## ZrSe2 on WS2
r2SCAN+rVV10 with HSE06 band edges results
electron barrier from the lower sheet into the upper: -1.09 eV